Computed values

Q: What does ωB97X-D3(BJ) give for the gas-phase ligand exchange IrCl3 + SiH2I2 → IrCl2I + SiH2ClI?
A: The reaction entropy at 298 K and 1 bar is 3.4 J/(mol K) and the zero-point contribution to the reaction enthalpy is 0.9 kJ/mol.

Q: What does HSE give for Ag at an interstitial site in Al7BN8 (Cm) (an ordered alloy, with the pure elements as reservoirs) (remark: a lower state may be missing; not checked against measurements)?
A: The formation energy with Fermi level in mid gap is 4.85 eV, the most stable charge with Fermi level in mid gap is 1 e, the formation energy with Fermi level at valence band top (charge +1) is 2.33 eV, the formation energy with Fermi level at valence band top (charge 0) is 5.86 eV and the formation energy with Fermi level at valence band top (charge -1) is 9.80 eV.

Task: estimate the transition-state theory on rev-vdW-DF2 on r2SCAN+rVV10 geometries result for one N2 molecule in non-crystalline InGaZnO4 (remark: not checked against measurements; a learned potential made the glass; uncertain by an order of magnitude or more; a real film may be far more permeable; in some cells the gas reacts beyond the saddle, or the gas is partly an ion, which semilocal DFT favours, or a lower path may be missing, or what the saddle joins is unconfirmed, or the barrier is only a lower bound for its path, or one of the path's saddles is unconfirmed, so the barrier may be too low).
Answer: log10 of the permeability in mol/(m s Pa) (dilute gas, 25 °C, median over 5 cells) -80.1, log10 of the permeability in mol/(m s Pa) (dilute gas, 200 °C, median over 5 cells) -55.9 and log10 of the permeability in mol/(m s Pa) (dilute gas, 400 °C, median over 5 cells) -43.6

Task: estimate the r2SCAN on HSE06 geometries result for a Zn-on-In substitution paired with a Zr-on-In substitution in bixbyite indium oxide (charge +1, spin 1/2, on the In site with 6 O at a mean 2.19 Å and the In site with 6 O at a mean 2.19 Å, about C1 symmetry, nucleus: In with 6 O at 2.15 to 2.19 Å, 2.17 Å from the atom with the most spin) (remark: the isotropic part lacks core polarization).
Answer: isotropic ¹¹⁵In hyperfine coupling a -114 MHz and axial ¹¹⁵In hyperfine coupling b (A∥ = a + 2b) -3.31 MHz

Q: What does r²SCAN give for an Au-on-Nb substitution in niobium disilicide (P6222)?
A: The Bader charge of Au is -0.76 e, the magnetic moment of Au is 0 μB, the relaxation volume is 1.9 Å³, the shortest Au-Si distance is 2.67 Å and the shortest Au-Nb distance is 3.23 Å.

Q: What does HSE give for an O-on-N substitution paired with an O-on-N substitution in h-boron nitride (at the measured lattice, charge 0, C1 symmetry, atom: the defect's O with the longer distance to its nearest B, with 2 B as neighbours)?
A: The single-atom (Einstein) wavenumber (stiffest axis, with all other atoms held) is 967 cm-1.

Task: estimate the r2SCAN ΔSCF on r2SCAN+rVV10 geometries result for a C atom (bonded to N and 3 C; one of 2 alike) of intact adsorbed W(NtBu)2(NMe2)2 on monoclinic HfO2(-111) hydroxylated to 2.3 bridged and 2.3 terminal OH groups/nm² (coverage 0.57 per nm²) (remark: not checked against measurements; at best metastable, as a reacted form is lower).
Answer: core-level C 1s binding-energy shift (relative to C bonded to N and 3 C in gaseous W(NtBu)2(NMe2)2) 0.10 eV, initial-state part of the C 1s shift (relative to C bonded to N and 3 C in gaseous W(NtBu)2(NMe2)2) 0.88 eV and final-state (screening) part of the C 1s shift (relative to C bonded to N and 3 C in gaseous W(NtBu)2(NMe2)2) -0.78 eV

Task: estimate the LAK with a full core hole on r2SCAN geometries result for the mean spectrum of 8 random O atoms in amorphous InGaZnO_x (In/Ga/Zn molar ratio 2/3/1) (defect-free, quenched sample 8, 1 eV broadening, energy scale calibrated to ZnO's measured peak) (remark: not checked against measurements; a learned potential made the glass).
Answer: peak cross-section of the O K-edge absorption (the only peak) 0.97 Mb

Q: What does r²SCAN give for an O atom (bonded to 1 In and 3 Zn; 2.96 Å from the defect) at an O vacancy holding two H (charge +2; as one H on metal and a hydroxyl; the missing O was bonded to 2 In, 1 Ga and 1 Zn; nearest metals In at 2.2 Å, Zn at 2.2 Å, In at 2.3 Å, Ga at 2.3 Å and In at 3.4 Å) in amorphous InGaZnO_x (In/Ga/Zn molar ratio 5/1/3) (remark: not checked against measurements; a learned potential made the glass; without the cell's charged background, about 0.2 eV higher per unit of positive charge; with the core hole its sign may differ)?
A: The initial-state O 1s binding-energy shift (relative to its element's mean in the defect-free film) is 0.54 eV and the initial-state O 1s binding-energy shift (relative to the same atom without the defect) is 0.39 eV.

Task: estimate the r²SCAN result for the fcc Ir Σ3(112)[1-10] symmetric tilt GB with Sn solute (substituting for Ir, 2.76 solute atoms per nm²).
Answer: shortest Sn-Ir distance 2.67 Å, Bader charge of the Sn solute 1.14 e and expansion normal to the boundary, relative to the clean one 0.13 Å

Task: estimate the HSE result for a Li-on-Ga substitution paired with a vacant O site in beta-gallium oxide (charge +1, spin 1/2, on the Ga site with 4 O at a mean 1.84 Å and the O site with 3 Ga at a mean 1.91 Å, about C1 symmetry, nucleus: O with 3 Ga at 1.86 to 1.90 Å, 2.9 Å from the atom with the most spin).
Answer: principal ¹⁷O hyperfine value (smallest in size) 0.97 MHz, principal ¹⁷O hyperfine value (middle in size) 1.00 MHz, principal ¹⁷O hyperfine value (largest in size) -14.1 MHz and core-polarization part of the isotropic ¹⁷O hyperfine coupling 4.06 MHz

Q: What does r2SCAN+rVV10 give for the etch step (*O)3Si(OH) + H2O(g) + H2O(g) → (*O)2Si(OH)2 + *OH + H2O(g) (H2O breaking the Si-O back bond, with a second H2O as the proton's relay) on amorphous SiO2 with a free OH density of 1.4 nm⁻² (at the Si that starts bonded to O at 1.62, O at 1.63, O at 1.65 and O at 1.66 Å, whose 1.66 Å bond breaks, 1.45 nm² cell) (remark: one patch of a glass that a learned potential made; one site of one small amorphous model; the surface is metastable, as it has a lower form)?
A: The highest occupied level of the slab (before the step, relative to vacuum) is -8.00 eV, the lowest unoccupied level of the slab (before the step, relative to vacuum) is -2.21 eV and the change in the cell's outward dipole (at the transition state, from the surface before the step) is 0.00 e Å.

Task: estimate the r2SCAN ΔSCF on r2SCAN+rVV10 geometries result for a surface Rh atom (bonded to H and 9 Rh, and to C of the adsorbate; 0.1 Å above the adsorbate-free surface's top heavy atom) beside the adsorbed product of the step NMe2* → MeN=CH2* + H* (earlier: NMe2 is adsorbed alone) on bare Rh(111) (coverage 1.01 per nm²) (remark: its lab check passed, but had no case like this; the product may have lower forms).
Answer: core-level Rh 3d5/2 binding energy (from the Fermi level, calibrated to one measured line) 307.22 eV, core-level Rh 3d5/2 binding-energy shift (relative to the substrate's own line) 0.00 eV, initial-state part of the Rh 3d5/2 shift (relative to the substrate's own line) -0.31 eV and final-state (screening) part of the Rh 3d5/2 shift (relative to the substrate's own line) 0.31 eV

Q: What does binary-encounter-Bethe (BEB) theory on G0W0 levels//ωB97X-D3(BJ) give for gaseous ZrF4(NMe3) (name: tetrafluoro(trimethylamine)zirconium) (remark: not checked against measurements)?
A: The total electron-impact ionization cross section at 100 eV is 18.9 Å², the total electron-impact ionization cross section at 200 eV is 16.3 Å², the total electron-impact ionization cross section at 500 eV is 10.3 Å² and the total electron-impact ionization cross section at 1000 eV is 6.40 Å².

Task: estimate the ωB97M-V/SMD//B3LYP-D4 result for the water-mediated, AcOH-assisted scission of the Si–N bond in Si(NHSiH3)2F–NHSiH3 (silicon nitride cluster model) in aqueous solution (3 further explicit waters, etchant at 1 mol/L, associative path) (remark: this method missed its lab check; ωB97M-V's Si-N barriers are far below those from measured etch rates).
Answer: gas-phase electronic part of the Gibbs energy barrier at 25 °C -11.2 kJ/mol, continuum solvation part of the Gibbs energy barrier at 25 °C -9.0 kJ/mol, zero-point part of the Gibbs energy barrier at 25 °C 1.7 kJ/mol, thermal enthalpy part of the Gibbs energy barrier at 25 °C -1.7 kJ/mol and entropic (-TΔS) part of the Gibbs energy barrier at 25 °C 61.2 kJ/mol

Q: What does TASK give for an O vacancy near the interface of SiO2 on Si(110) (3.4 Å into the amorphous SiO2 from interface 2, at a site bonded to 2 Si) (remark: one site in one model; shallow levels aren't counted)?
A: The stable charge across the gap of Si is 0.00 e.

Task: estimate the one-shot HSE06 on r2SCAN+rVV10 orbitals and geometries result for a free-standing (100) film of 6 cation layers cut from polar orthorhombic (Pca21) HfO2 (polar axis c, 1×2 cell, bare, doped with 1 Nb for Hf and 1 N for O per 51 Å² cell, dopants in the outermost cation layer) (remark: the same calculation in r2SCAN+rVV10 missed its lab check; the doped film is only metastable; the doped film is only metastable with the dopants in the middle).
Answer: segregation energy from the film's middle (negative if favorable) -0.855 eV per Nb

Task: estimate the rev-vdW-DF2 result for Ni(PF3)4 adsorbed on Ni/Si-terminated NiSi(111) precovered with 1.9 PF3 per nm² (1.54 nm² cell).
Answer: net Bader charge on the adsorbate -0.10 e, work function change on adsorption -0.07 eV and highest harmonic wavenumber of the adsorbate 895 cm-1

Q: What does r²SCAN give for Sb migration by the vacancy mechanism in RhAl (Pm-3m) (starting from Sb on Rh's site and a vacancy of Rh, whose lowest pair has Sb moved to Al's site)?
A: The Bader charge of Sb (in the lowest state) is 0.00 e, the magnetic moment of Sb (in the lowest state) is 0 μB, the relaxation volume (in the lowest state) is 7.5 Å³, the shortest Sb-Rh distance (in the lowest state) is 2.58 Å and the shortest Sb-Al distance (in the lowest state) is 2.77 Å.

Q: What does PBE0-D3(BJ)/SMD//B3LYP-D4 give for the aqueous cleavage of the Si-O bond of Si(CH2CH2CF3)(OH)2-OSiH3 (a cluster model of a low-k film or a silane's monolayer) by HF (3 further explicit waters, etchant at 1 mol/L, associative path) (remark: this method missed its lab check; the change with temperature is unreliable)?
A: The log10 of the Eyring rate per bond in s⁻¹ (80 °C, 1 mol/L of etchant) is 1.5.

Task: estimate the HISS result for interstitial H in amorphous In-Al-Zn-O with an In:Al:Zn atomic ratio of 3:1:2 (154-atom sample no. 5, Fermi level at the conduction band minimum, against ½H2) (remark: a learned potential made the glass; not checked against measurements).
Answer: formation energy at the most stable site (charge +1) -0.64 eV, formation energy at the most stable site (charge -1, counting only the hydride at -1) 0.46 eV and formation energy at the most stable site (charge -1, as a hydroxyl beside two trapped electrons) -0.04 eV

Task: estimate the PBEsol on HSE06 geometries result for an As-on-Ga antisite defect paired with a Ga-on-As antisite defect in zinc-blende gallium arsenide (F-43m) (charge -1, spin 1/2, about C3v symmetry, nucleus: Ga with 1 Ga at 2.39 Å and 3 As at 2.47 to 2.50 Å, 4.63 Å from the atom with the most spin, mean of 3 alike) (remark: this charge is never the stable one).
Answer: net spin on the atom (in its Voronoi cell) 0.004 electrons

Task: estimate the RPBE ΔSCF on r2SCAN+rVV10 geometries result for a surface Mo atom (bonded to H and 10 Mo, and to C and Ru of the adsorbate; 0.1 Å above the adsorbate-free surface's top heavy atom) beside intact adsorbed (benzene)(1,3-cyclohexadiene)ruthenium on bare Mo(110) (coverage 0.89 per nm²) (remark: its lab check passed, but had no case like this; partly dissociated, with a bond stretched by over 18%).
Answer: core-level Mo 3d5/2 binding energy (from the Fermi level, calibrated to one measured line) 227.77 eV and core-level Mo 3d5/2 binding-energy shift (relative to the substrate's own line) -0.12 eV

Task: estimate the r²SCAN result for a vacant O site in theta-alumina (on the O site with 3 Al neighbours at a mean 1.79 Å, net spin 0 μB at charge 0 and 1 μB at charge -1) (remark: one charge would lose its carrier to a band; such barriers missed their lab check, and real ones can be far lower).
Answer: classical capture barrier from the configuration-coordinate curves (electron capture at charge 0) 0.32 eV

Q: What does ωB97M-V/SMD//B3LYP-D4 with 12 explicit outer waters give for aqueous [MoO(C4H4O6)(OH)(H2O)2] (octahedral, doublet, ligand bound by 1 alcohol O and 1 carboxyl O, protonated at alcohol O and carboxyl O; ligand, in any protonation state: L-tartrate)?
A: The total intrinsic atomic orbital charge on the outer waters is 0.21 e.

Q: What does r2SCAN+rVV10 on rev-vdW-DF2 geometries give for an ordered monolayer of the amine C10H6F17N (R-NH2 → RNH2*, R = 1H,1H,2H,2H-perfluorodecyl) on clean cobalt (0001) surface (2.72 molecules per nm², 1 per cell) (remark: not checked against measurements)?
A: The reaction energy per molecule (from the uncoated surface and the gas, negative if favourable) is -1.82 eV and the work function of the uncoated surface is 5.11 eV.

Q: What does r²SCAN give for polar orthorhombic (Pca21) ZrO2 with Nd on 6.25% of the cation sites and compensating vacancies on 1.56% of the O sites ((001) film at 0% biaxial strain, one quasi-random Zr30Nd2O63 cell) (remark: not checked against measurements)?
A: The lattice constant a is 5.311 Å, the lattice constant b is 5.096 Å and the lattice constant c is 5.137 Å.

Q: What does GGA-PBEsol give for the RuAl(110)-supported Au_5 cluster (bare support) (lowest heaped or upright form)?
A: The shortest Au-Au distance within the cluster is 2.72 Å, the shortest distance to a surface Al atom is 2.58 Å, the net Bader charge on the cluster is -1.75 e, the net Hirshfeld spin moment on the cluster is 0.0 μB and the adhesion energy against the free cluster frozen in this shape (positive if bound) is 10.59 eV.

Q: What does r²SCAN give for a Ga atom (bonded to 5 O; 2.49 Å from the defect) at interstitial H (charge -1; as a hydroxyl; nearest metals Ga at 2.5 Å, Zn at 2.7 Å, In at 2.7 Å, Ga at 3.0 Å and In at 3.0 Å) in amorphous In-Ga-Zn oxide (In:Ga:Zn = 1:4:1) (remark: such values missed their lab check; a learned potential made the glass; it may ionize in a larger cell; metals trap two of the electrons, and in HSE06 such forms are almost never as stable as charge +1; includes a lasting rearrangement of the glass)?
A: The quadrupole coupling C_Q of ⁷¹Ga is 14.9 MHz and the field-gradient asymmetry η is 0.83.

Task: estimate the PBE0-D3(BJ)/SMD//B3LYP-D4 result for aqueous-phase Ge–F scission of Ge(OH)3-F by the HF2⁻ ion (3 further explicit waters, etchant at 1 mol/L, associative path) (remark: this method missed its lab check; the change with temperature is unreliable).
Answer: log10 of the Eyring rate per bond in s⁻¹ (80 °C, 1 mol/L of etchant) 8.5

Q: What does B3LYP-D4/C-PCM with 12 explicit outer waters give for aqueous-phase [RuO(SO4)(H2O)4] (octahedral, triplet, ligand bound by 1 sulfuryl O; ligand, in any protonation state: sulfate)?
A: The mean bond length from Ru to the ligand's sulfuryl O is 2.075 Å, the mean bond length from Ru to oxo is 1.747 Å, the mean bond length from Ru to water is 2.112 Å, the number of hydrogen bonds donated to the outer waters is 6 and the number of hydrogen bonds accepted from the outer waters is 6.

Task: estimate the r2SCAN-D4/SMD//B3LYP-D4 result for the aqueous oxidation of the Ge-Ge bond of GeH2(GeH3)-GeH3 (a cluster model of germanium) by H2O2 (1 further explicit water, etchant at 1 mol/L, one-step oxidation) (remark: this method missed its lab check; the change with temperature is unreliable; another saddle is lower in this method; ωB97M-V's barriers for Ge and SiGe are far above those from measured etch rates).
Answer: log10 of the Eyring rate per bond in s⁻¹ (80 °C, 1 mol/L of etchant) -11.3